amorphous InGaZnO4 of low density (4.75 g/cm³), In atom (bonded to 5 O at 2.05 to 2.27 Å), defect-free, quenched sample 3 by r2SCAN (remark: such values missed their lab check, which had only other elements; a learned potential made the glass) => quadrupole coupling constant C_Q of ¹¹⁵In -175 MHz, EFG tensor asymmetry 0.58
amorphous indium gallium zinc oxide with an atomic ratio of In:Ga:Zn = 5:1:6, In atom (bonded to 5 O; 3.59 Å from the defect) at an O vacancy holding one H (charge -1; as H on metal; the missing O was bonded to 1 In and 3 Zn; nearest metals Zn at 1.6 Å, Zn at 1.8 Å, In at 2.0 Å, Zn at 2.2 Å and Zn at 3.1 Å) by HSE06 on r2SCAN geometries (remark: such values missed their lab check, which had only other elements; a learned potential made the glass; it may ionize in a larger cell; metals trap two of the electrons, and in HSE06 such forms are almost never as stable as charge +1) => quadrupole coupling constant C_Q of ¹¹⁵In -220 MHz
amorphous In-Ga-Zn oxide (In:Ga:Zn = 3:1:2), In atom (bonded to 5 O; 3.77 Å from the defect) at an O vacancy holding one H (charge +1; as H on metal; the missing O was bonded to 3 In and 1 Zn; nearest metals Zn at 2.0 Å, In at 2.2 Å, In at 2.5 Å, In at 2.5 Å and In at 3.6 Å) by HSE06 on r2SCAN geometries (remark: such values missed their lab check, which had only other elements; a learned potential made the glass) => quadrupole coupling constant C_Q of ¹¹⁵In 337 MHz
non-crystalline In2O3, In atom (bonded to 6 O; 2.78 Å from the defect) at interstitial H (charge -1; as a hydroxyl; nearest metals In at 2.7 Å, In at 2.7 Å, In at 2.8 Å, In at 3.0 Å and In at 3.1 Å) by HSE06 on r2SCAN geometries (remark: such values missed their lab check, which had only other elements; a learned potential made the glass; it may ionize in a larger cell; metals trap two of the electrons, and in HSE06 such forms are almost never as stable as charge +1) => quadrupole coupling constant C_Q of ¹¹⁵In -235 MHz
amorphous In-Zn oxide (In:Zn = 1:1), In atom (bonded to 6 O at 2.10 to 2.43 Å), defect-free, quenched sample 4 by LAK on r2SCAN geometries (remark: such values missed their lab check, which had only other elements; a learned potential made the glass) => quadrupole coupling constant C_Q of ¹¹⁵In -176 MHz
amorphous indium gallium zinc oxide with an atomic ratio of In:Ga:Zn = 5:1:3, In atom (bonded to 6 O; 3.67 Å from the defect) at interstitial H (charge -1; as H on metal; nearest metals Zn at 1.7 Å, In at 1.9 Å, In at 2.9 Å, Zn at 3.1 Å and In at 3.5 Å) by r2SCAN (remark: such values missed their lab check, which had only other elements; a learned potential made the glass; usually not the lowest form at this charge; includes a lasting rearrangement of the glass) => quadrupole coupling constant C_Q of ¹¹⁵In -117 MHz, EFG tensor asymmetry 0.40
amorphous In-Ga-Zn oxide (In:Ga:Zn = 4:2:3), In atom (bonded to 6 O; 3.86 Å from the defect) at an O vacancy holding two H (charge +2; as one H on metal and a hydroxyl; the missing O was bonded to 2 In and 2 Ga; nearest metals Ga at 1.8 Å, Ga at 2.2 Å, In at 2.4 Å, In at 2.5 Å and Zn at 3.5 Å) by LAK on r2SCAN geometries (remark: such values missed their lab check, which had only other elements; a learned potential made the glass) => quadrupole coupling constant C_Q of ¹¹⁵In -236 MHz
amorphous In-Zn oxide (In:Zn = 1:3), In atom (bonded to 5 O; 3.01 Å from the defect) at interstitial H (charge -1; as a hydroxyl; nearest metals Zn at 2.3 Å, Zn at 2.4 Å, In at 2.7 Å, Zn at 2.7 Å and Zn at 2.8 Å) by HSE06 on r2SCAN geometries (remark: such values missed their lab check, which had only other elements; a learned potential made the glass; it may ionize in a larger cell; metals trap two of the electrons, and in HSE06 such forms are almost never as stable as charge +1) => quadrupole coupling constant C_Q of ¹¹⁵In -103 MHz